Simulation summary

Calculations on a Ga atom (bonded to 5 O; 3.76 Å from the defect) at an O vacancy (charge +2; the missing O was bonded to 2 Ga and 1 Zn; nearest metals Ga at 1.6 Å, Ga at 2.4 Å, Zn at 2.8 Å, Ga at 3.4 Å and Ga at 3.6 Å) in Ga-Zn-O in the amorphous phase (Ga:Zn at. ratio 5:1) with HSE06 on r²SCAN geometries (remark: such values missed their lab check; a learned potential made the glass; the sign means little, as η is near 1) yield a quadrupole interaction constant C_Q of the ⁷¹Ga nucleus of -14.0 MHz.
Calculations on a Ga atom (bonded to 4 O; 3.63 Å from the defect) at an O vacancy holding one H (charge +1; as H on metal; the missing O was bonded to 1 Ga and 2 Zn; nearest metals Zn at 2.0 Å, Ga at 2.1 Å, Zn at 2.3 Å, Ga at 2.9 Å and Ga at 3.2 Å) in Ga-Zn-O in the amorphous phase (Ga:Zn at. ratio 1:1) with HSE06 on r²SCAN geometries (remark: such values missed their lab check; a learned potential made the glass) yield a quadrupole interaction constant C_Q of the ⁷¹Ga nucleus of 11.9 MHz.
Calculations on a Ga atom (bonded to 4 O at 1.81 to 1.96 Å) (the lower in coupling of 2 such) in Ga-Zn-O in the amorphous phase (Ga:Zn at. ratio 2:1) (melt-quench model no. 4, without defects) with r2SCAN meta-GGA (remark: such values missed their lab check; a learned potential made the glass) yield a quadrupole interaction constant C_Q of the ⁷¹Ga nucleus of 19.8 MHz and a quadrupole asymmetry parameter η of 0.09.
With LAK on r²SCAN geometries, we obtain for a Ga atom (bonded to 4 O; 3.99 Å from the defect) at an O vacancy holding two H (charge +2; as one H on metal and a hydroxyl; the missing O was bonded to 3 Ga; nearest metals Ga at 1.8 Å, Ga at 1.9 Å, Ga at 2.3 Å, Ga at 3.0 Å and Ga at 3.7 Å) in amorphous Ga2O3 (remark: such values missed their lab check; a learned potential made the glass; the sign means little, as η is near 1) a quadrupole interaction constant C_Q of the ⁷¹Ga nucleus of -8.2 MHz.